First-principles data

Task: estimate the LDA result for Sr2NbTiO6 (P4/mmm, No. 123).
Answer: electronic density of states near the Fermi level (within about 0.2 eV) 0.180 states/eV per atom